First-principles data

| Compound | Functional | Remark | Log10 of the forward rate constant in s⁻¹ (200 °C) | Log10 of the forward rate constant in s⁻¹ (300 °C) | Log10 of the forward rate constant in s⁻¹ (400 °C) | Log10 of the backward rate constant in s⁻¹ (300 °C, per site at unit coverages) |
|---|---|---|---|---|---|---|
| dissociation of adsorbed BHF into adsorbed BF and H on Mo(321) | harmonic transition-state theory on rev-vdW-DF2 | this method missed its lab check on barriers | 12.0 | 12.2 | 12.3 | 8.1 |